Computed values

## densified amorphous SiO2, one H2 molecule, at one cell's bottleneck, in a ring of 6 Si and 6 O atoms, centred 1.82 Å from the nearest atom of the undisturbed glass, closest contact H to O 2.25 Å
r2SCAN+rVV10 results
remark: the glass is a bond-switching model
diffusion jump length λ: 4.3 Å
Δr_max of the glass atoms (initial to final state of the jump): 0.4 Å
single-hop migration barrier from the shallower site (coarser settings): 0.30 eV
barrier height of that single hop above the lower of its two minima, at coarser numerical settings: 0.39 eV

## borophosphosilicate glass with three B and two P to 14 Si (modelled as Si28B6P4O75), one N2 molecule, at one cell's bottleneck, in a ring of 5 Si, 1 B, 1 P and 7 O atoms, centred 2.26 Å from the nearest atom of the undisturbed glass, closest contact N to B 2.54 Å
r2SCAN+rVV10 results
remark: the glass is a bond-switching model
diffusion jump length λ: 7.3 Å
Δr_max of the glass atoms (initial to final state of the jump): 0.1 Å
single-hop migration barrier from the shallower site (coarser settings): 0.91 eV
barrier height of that single hop above the lower of its two minima, at coarser numerical settings: 0.94 eV

## amorphous SiBCN (hydrogen content 8 at.%, cell composition Si₂₈B₂₄N₅₄C₈H₁₀), one N2 molecule, one simulation cell's bottleneck, Si8B3N11 ring, centered 1.91 Å from the closest atom of the pristine glass, closest contact N···H = 2.21 Å
r2SCAN+rVV10 results
remark: the glass is a bond-switching model; for the intact gas, which may also react with the glass
diffusion jump length λ: 6.3 Å
Δr_max of the glass atoms (initial to final state of the jump): 0.2 Å
single-hop migration barrier from the shallower site (coarser settings): 1.52 eV
barrier height of that single hop above the lower of its two minima, at coarser numerical settings: 1.52 eV

## a-SiC:H with 42 at.% H (modeled as Si₄₀C₄₄H₆₀), one Kr atom, at the bottleneck in one periodic cell, closest contact 2.28 Å between Kr of the gas and H of the glass, opening centred 1.42 Å from the nearest atom of the undisturbed structure
r2SCAN+rVV10 results
remark: the glass is a bond-switching model
diffusion jump length λ: 4.5 Å
Δr_max of the glass atoms (initial to final state of the jump): 0.6 Å
single-hop migration barrier from the shallower site (coarser settings): 1.47 eV
barrier height of that single hop above the lower of its two minima, at coarser numerical settings: 2.47 eV